DFT results

We ran transition-state theory on optB88-vdW//r2SCAN+rVV10 on the reaction Ru(EtCp)2 → C14H17Ru* + H* (by C-H scission; Ru(EtCp)2 = bis(ethylcyclopentadienyl)ruthenium) at a full inhibitor layer of iodoethane (bound by EtI → C2H4* + I* + ½ H2; 2.5 per nm²), less one molecule per cell, on bare Ru(0001) (1.57 nm² cell, gas at 10 Pa) (remark: not checked against measurements; assumes that the H is carried off; with estimated vibrations) and found that its log10(net TOF / s⁻¹) at 150 °C, without competing reactions is 4.2, its log10(net TOF / s⁻¹) at 250 °C, without competing reactions is 4.1 and its log10(net TOF / s⁻¹) at 350 °C, without competing reactions is 4.1. We ran transition-state theory on rev-vdW-DF2//r2SCAN+rVV10 on the reaction O-H* + Mo(PhEt)2 → O-Mo(PhEt)(PhEt·H)* (Mo(PhEt)2 = bis(ethylbenzene)molybdenum) at a full inhibitor layer of acetic acid (bound by AcOH + OH* → C2H3O2* + H2O; 3.4 per nm²), less one molecule per cell, on OH-terminated amorphous SiO₂ (4.1 OH nm⁻²) (in-plane cell area 1.45 nm², pressure of the gas 10 Pa) (remark: not checked against measurements; a structure isn't fully relaxed; an unconfirmed saddle; one patch of a glass that a learned potential made; the product can fall back, so it assumes a further step that takes 1 s; the slab has a lower form; with estimated vibrations) and found that its log10(net TOF / s⁻¹) at 150 °C, without competing reactions is -25.7, its log10(net TOF / s⁻¹) at 250 °C, without competing reactions is -23.8 and its log10(net TOF / s⁻¹) at 350 °C, without competing reactions is -22.5. When the reaction [CH3O3S]* + Ru(tmm)(CO)3 → [CH3O3S]Ru(tmm)(CO)2* + CO (Ru(tmm)(CO)3 = tricarbonyl(trimethylenemethane)ruthenium) at a full inhibitor layer of methanesulfonic acid (bound by MeSO3H + NH2* → CH3SO3* + NH3; 3.4 per nm²), less one molecule per cell, on a-Si₃N₄ slab terminated by NH₂ (4.3 nm⁻²) and NH (4.3 nm⁻²) (in-plane cell area 1.16 nm², pressure of the gas 10 Pa) is calculated with transition-state theory on rev-vdW-DF2//r2SCAN+rVV10 (remark: not checked against measurements; an unconfirmed saddle; its edge-sharing tetrahedra may be unusually reactive; one patch of a glass that a learned potential made; the slab has a lower form; with estimated vibrations), the log10(net TOF / s⁻¹) at 150 °C, without competing reactions is -16.6, the log10(net TOF / s⁻¹) at 250 °C, without competing reactions is -13.5 and the log10(net TOF / s⁻¹) at 350 °C, without competing reactions is -11.3. We ran transition-state theory on r2SCAN+rVV10 on the reaction Zr(NMe2)4 → C8H23N4Zr* + H* (by C-H scission, on the surface's metal atoms; Zr(NMe2)4 = tetrakis(dimethylamido)zirconium) at a full inhibitor layer of aniline (bound by aniline → C6H6N* + ½ H2; 4.5 per nm²) on clean (100)-oriented TiN surface (in-plane cell area 1.78 nm², pressure of the gas 10 Pa) (remark: not checked against measurements; a higher saddle may lie on the way; an unconfirmed saddle; assumes that the H is carried off; its electronic state is in doubt; with estimated vibrations) and found that its log10(net TOF / s⁻¹) at 150 °C, without competing reactions is -34.6, its log10(net TOF / s⁻¹) at 250 °C, without competing reactions is -29.5 and its log10(net TOF / s⁻¹) at 350 °C, without competing reactions is -25.9. We ran transition-state theory on optB88-vdW//r2SCAN+rVV10 on the reaction O-[C5H13O2Si]* + Hf(OtBu)4 → O-Hf(OtBu)3* + [C5H13O2Si]OtBu* (Hf(OtBu)4 = tetrakis(tert-butoxo)hafnium) at a full inhibitor layer of trimethoxy(propyl)silane (bound by Si(nPr)(OMe)3 + H* → SiC5H13O2* + CH4O; 2.5 per nm²), less one molecule per cell, on OH-terminated amorphous HfO₂ (6.7 OH nm⁻²) (in-plane cell area 1.19 nm², pressure of the gas 10 Pa) (remark: not checked against measurements; an unconfirmed saddle; crowded by its periodic images; one patch of a glass that a learned potential made; the product can fall back, so it assumes a further step that takes 1 s; with estimated vibrations) and found that its log10(net TOF / s⁻¹) at 150 °C, without competing reactions is -24.9, its log10(net TOF / s⁻¹) at 250 °C, without competing reactions is -23.5 and its log10(net TOF / s⁻¹) at 350 °C, without competing reactions is -23.2. We ran transition-state theory on r2SCAN+rVV10 on the reaction Ru(chd)(CO)3 → Ru(chd)(CO)2* + CO (Ru(chd)(CO)3 = tricarbonyl(1,3-cyclohexadiene)ruthenium) on Si(100)-(2×1), with one H on each dimer atom (1.18 nm² cell, gas at 10 Pa) (remark: this method missed its lab check on sticking probabilities) and found that its log10(net TOF / s⁻¹) at 150 °C, without competing reactions is -13.3, its log10(net TOF / s⁻¹) at 250 °C, without competing reactions is -10.8, its log10(net TOF / s⁻¹) at 350 °C, without competing reactions is -9.1 and its log10(net TOF / s⁻¹) at 450 °C, without competing reactions is -7.8. We ran transition-state theory on optB88-vdW//r2SCAN+rVV10 on the reaction O-H* + AlMe2(OiPr) → O-AlMe(OiPr)* + CH4 (AlMe2(OiPr) = isopropoxodimethylaluminium) on OH-terminated amorphous Al₂O₃ (7.2 OH nm⁻²) (in-plane cell area 1.11 nm², pressure of the gas 10 Pa) (remark: r2SCAN+rVV10 missed its lab check on sticking probabilities; includes a surface proton's move; one patch of a glass that a learned potential made; the slab has a lower form; with estimated vibrations) and found that its log10(net TOF / s⁻¹) at 150 °C, without competing reactions is 4.2, its log10(net TOF / s⁻¹) at 250 °C, without competing reactions is 4.3, its log10(net TOF / s⁻¹) at 350 °C, without competing reactions is 4.3 and its log10(net TOF / s⁻¹) at 450 °C, without competing reactions is 4.3. When the reaction Ru(EtCp)2 → C14H17Ru* + H* (by C-H scission; Ru(EtCp)2 = bis(ethylcyclopentadienyl)ruthenium) at a full inhibitor layer of HCOOH (bound by HCOOH → CHO2* + ½ H2; 6.7 per nm²) on bare copper(111) (in-plane cell area 1.48 nm², pressure of the gas 10 Pa) is calculated with transition-state theory on optB88-vdW//r2SCAN+rVV10 (remark: not checked against measurements; an unconfirmed saddle; assumes that the H is carried off; the inhibitors move aside, over an unknown barrier; with estimated vibrations), the log10(net TOF / s⁻¹) at 150 °C, without competing reactions is -18.9, the log10(net TOF / s⁻¹) at 250 °C, without competing reactions is -15.4 and the log10(net TOF / s⁻¹) at 350 °C, without competing reactions is -13.0. When the reaction Mo(PhEt)2 → C16H19Mo* + H* (by C-H scission; Mo(PhEt)2 = bis(ethylbenzene)molybdenum) on bare tungsten(110) (in-plane cell area 1.13 nm², pressure of the gas 10 Pa) is calculated with transition-state theory on optB88-vdW//r2SCAN+rVV10 (remark: r2SCAN+rVV10 missed its lab check on sticking probabilities; a lower, reacted state exists; a structure isn't fully relaxed; assumes that the H is carried off; crowded by its periodic images; the adsorbed molecule has a nearly broken bond), the log10(net TOF / s⁻¹) at 150 °C, without competing reactions is 2.4, the log10(net TOF / s⁻¹) at 250 °C, without competing reactions is 3.8, the log10(net TOF / s⁻¹) at 350 °C, without competing reactions is 4.0 and the log10(net TOF / s⁻¹) at 450 °C, without competing reactions is 4.0. We ran transition-state theory on optB88-vdW//r2SCAN+rVV10 on the reaction O-H* + MoO2Cl2 → O-MoO2Cl* + HCl at a full inhibitor layer of aniline (bound by aniline + OH* → C6H6N* + H2O; 3.9 per nm²), less one molecule per cell, on OH-terminated amorphous Ta₂O₅ (4.7 OH nm⁻²) (in-plane cell area 1.27 nm², pressure of the gas 10 Pa) (remark: not checked against measurements; one patch of a glass that a learned potential made; the slab has a lower form; with estimated vibrations) and found that its log10(net TOF / s⁻¹) at 250 °C, without competing reactions is 0.0, its log10(net TOF / s⁻¹) at 400 °C, without competing reactions is -0.1 and its log10(net TOF / s⁻¹) at 550 °C, without competing reactions is -0.2. We ran transition-state theory on optB88-vdW//r2SCAN+rVV10 on the reaction [O]* + MoCl5 → Cl* + [O]MoCl4 at a full inhibitor layer of CF3COOH (bound by CF3COOH → C2OF3* + O* + ½ H2; 3.9 per nm²) on bare molybdenum(110) (in-plane cell area 1.54 nm², pressure of the gas 10 Pa) (remark: not checked against measurements; with estimated vibrations) and found that its log10(net TOF / s⁻¹) at 250 °C, without competing reactions is -0.3, its log10(net TOF / s⁻¹) at 400 °C, without competing reactions is -0.4 and its log10(net TOF / s⁻¹) at 550 °C, without competing reactions is -0.5. We ran transition-state theory on ωB97M-V//r2SCAN+rVV10 on the reaction O-H* + Hf(MeCp)2Me(OMe) → O-Hf(MeCp)2Me* + MeOH (Hf(MeCp)2Me(OMe) = methoxo(methyl)bis(methylcyclopentadienyl)hafnium) on OH-terminated amorphous TiO₂ (4.1 OH nm⁻²) (in-plane cell area 1.46 nm², pressure of the gas 10 Pa) (remark: r2SCAN+rVV10 missed its lab check on sticking probabilities; one patch of a glass that a learned potential made; with estimated vibrations) and found that its log10(net TOF / s⁻¹) at 150 °C, without competing reactions is 4.1, its log10(net TOF / s⁻¹) at 250 °C, without competing reactions is 4.1, its log10(net TOF / s⁻¹) at 350 °C, without competing reactions is 4.0 and its log10(net TOF / s⁻¹) at 450 °C, without competing reactions is 3.7. We ran transition-state theory on ωB97M-V//r2SCAN+rVV10 on the reaction O-H* + HfCl4 → O-HfCl3* + HCl at a full inhibitor layer of butanethiol (bound by BuSH + OH* → C4H9S* + H2O; 3.0 per nm²) on hydroxylated (1̄11) surface of monoclinic ZrO₂, with 4.5 bridging OH groups per nm² (in-plane cell area 1.33 nm², pressure of the gas 10 Pa) (remark: not checked against measurements; from a constrained structure, not a true saddle; the products lie above the transition state; with estimated vibrations) and found that its log10(net TOF / s⁻¹) at 150 °C, without competing reactions is -2.2, its log10(net TOF / s⁻¹) at 250 °C, without competing reactions is 0.7 and its log10(net TOF / s⁻¹) at 350 °C, without competing reactions is 2.7.